Computed values

spinel Sc₂MnSe₄ (600 K) was studied in r²SCAN, where its 100 × F_cubic/F_harmonic at classical thermal displacements equals 29, its 4ph percentage of the scattering rate of heat-carrying modes equals 15 and its coherence contribution to lattice thermal conductivity in percent equals 9. Within r²SCAN, Zn₂TeS (P-4m2) is found to have a largest linear electro-optic coefficient of 2.60 pm/V, a maximum n³r of 45.4 pm/V and a maximum n³r/ε with ε along the applied field of 4.52 pm/V. Within r2SCAN+rVV10, BiLiO₂ (Ibam) is found to have a shortest Li–O bond length of 1.96 Å and a shortest Bi–O bond length of 2.04 Å. Within r2SCAN+rVV10, AsP (R-3m) (at 300 K) is found to have a median free path of the heat carriers of 55 nm, a median group velocity vg of the heat carriers of 2.5 km/s and a median relaxation time τ of the heat carriers of 19 ps.